Calculations on the (11-20) surface of SrMgZn2 (space group R-3m) (9.2 Å film) with TASK yield a mean density of states in a window of roughly ±0.2 eV centred on EF of 0.469 states/eV per atom.

With DFT-HSE06, we obtain for the (100) facet of Ti2Al5 (space group No. 12) (t_film = 5.7 Å) a mean density of states in a window of roughly ±0.2 eV centred on EF of 0.600 states/eV per atom.